{"formula": "[Zn(H2PO4)(H2O)5]+ in water", "case": "octahedral, singlet, ligand bound by 1 phosphoryl O, protonated at phosphoryl O ×2; ligand, in any protonation state: phosphate", "xc": "ωB97M-V/SMD//B3LYP-D4 with no outer waters", "Wiberg bond order from Zn to the ligand's phosphoryl O": 0.14, "smallest WBI between Zn and a coordinated water molecule": 0.10, "maximum Zn–OH₂ Wiberg bond index": 0.11}